Crystal	Case	Functional	Remark	Result
self-trapped hole center in the peroxide configuration (q = +2) in amorphous In-Ga-Zn oxide (4:2:3 cation ratio)	EF at the conduction band minimum, pristine-film reference, on atoms within a few Å of an O site with states at the VBM (original first shell: 1 Zn at 1.91 Å, 2 In at 2.11 and 2.12 Å)	hybrid DFT (HSE06)	a learned potential made the glass; not checked against measurements, and a related check on crystals missed; one site in one model	formation energy (charge +2) 2.98 eV
adsorbed cyclo-CH(O)CHCHCHCHCH on the (111) surface of rhodium	-	rev-vdW-DF2	this method missed its lab check	formation energy (against H2O(g), CH4(g) and H2(g)) 5.18 eV
Ni(tmeda)(CH3)Cl adsorbed on Al/Ni-terminated NiAl(110)	tmeda: tetramethylethylenediamine	rev-vdW-DF2	this method missed its lab check; a bond is so stretched that an adsorbate may be little more than its pieces	formation energy (against Ni(s), CH4(g), NH3(g), HCl(g) and H2(g)) 5.05 eV
O-site F dopant in amorphous InGaZnO (In/Ga/Zn = 3/1/2)	at an O site with original In–O bond lengths of 2.07, 2.13 and 2.15 Å, EF at the CBM, referenced to ½F₂ and ½O₂	hybrid DFT (HSE06)	a learned potential made the glass; not checked against measurements; one site in one model	formation energy (charge +1) -1.74 eV